We ran DFT-PBEsol on the wurtzite carborundum(10-10) surface (8.0 Å layer with hydrogen surface passivation) and found that its nucleus-to-nucleus film thickness excluding hydrogen atoms is 6.169 Å and its d_min (non-H atoms only) is 1.872 Å.